{"formula": "monoclinic KO3Cl", "case": "(010) facet, 11.2 Å thick film", "xc": "PBEsol", "γ_surf [J m⁻²]": 0.18}